DFT results

Calculations on In0.25Ga0.75As0.125P0.875/In0.1875Al0.3125Ga0.5As on GaAs(001) with HSE06 with spin–orbit coupling yield a conduction band offset ΔE$_{c}$ (positive if lower in the first layer) of -0.0938 eV, a valence band offset ΔE$_{v}$ (positive if lower in the second layer) of -0.235 eV, a calculated bandgap of the first layer of 1.88 eV and a calculated bandgap of the second layer of 1.55 eV.
With a dielectric-dependent hybrid with spin–orbit coupling, we obtain for the β-Ga$_{2}$O$_{3}$/β-Ga$_{0.75}$Al$_{1.25}$O$_{3}$ heterojunction, coherently strained to (010)-oriented β-AlGaO$_{3}$ a conduction band offset ΔE$_{c}$ (positive if lower in the first layer) of 1.36 eV, a calculated bandgap of the first layer of 5.23 eV and a calculated bandgap of the second layer of 6.67 eV.
With HSE06 with spin–orbit coupling, we obtain for Ge/Si0.59375Ge0.40625 on Si0.15625Ge0.84375(110) a conduction band offset ΔE$_{c}$ (positive if lower in the first layer) of -0.190 eV, a valence band offset ΔE$_{v}$ (positive if lower in the second layer) of 0.435 eV, a calculated bandgap of the first layer of 0.672 eV and a calculated bandgap of the second layer of 0.916 eV.
Calculations on the Ca$_{0.5}$Sr$_{0.5}$TiO$_{3}$/PbTi$_{0.5}$Hf$_{0.5}$O$_{3}$ heterojunction, coherently strained to (001)-oriented AgNbO$_{3}$ with a dielectric-dependent hybrid with spin–orbit coupling (remark: this method failed a lab check: barrier for electrons) yield a conduction band offset ΔE$_{c}$ (positive if lower in the first layer) of 0.455 eV.